* slab model of the tetragonal ZrO2 (101) surface (P42/nmc, free-standing, 6 cation layers), indexed on a 3.6 × 3.6 × 5.2 Å cell, bare, doped with 1 Al for Zr and 1 F for O per 45 Å² cell, dopants in the middle layers: r²SCAN on r²SCAN+rVV10 geometries (remark: not checked against measurements) dopant solution energy per Al atom, referenced to α-Al2O3 and HF consumed and monoclinic ZrO2 and H2O released 0.140 eV per Al, magnitude of the change in the vacuum-level step ΔE_vac due to doping 0.03 eV
* free-standing (001) slab of antipolar orthorhombic (Pbca) HfO2 with 6 cation layers, Miller indices on a 10.0 × 5.2 × 5.0 Å lattice, bare, 1 Al dopant(s) on Hf sites + 1 H interstitial(s) per 52 Å², dopants in cation layer 2: one-shot HSE06 on r²SCAN+rVV10 orbitals and geometries (remark: not checked against measurements; includes a lasting rearrangement of the host; includes a move of the H to the surface) reaction energy for Al doping that consumes corundum and H2O and yields monoclinic HfO2 -0.604 eV per Al